F impurity at the hcp Ru (11-22)[1-100] symmetric tilt GB, substituting for Ru, 4.23 solute atoms per nm² by DFT (r2SCAN) → minimum F–Ru separation 2.09 Å, Bader charge of the F solute -0.69 e, Δδ_n (normal expansion, relative to clean GB) -0.06 Å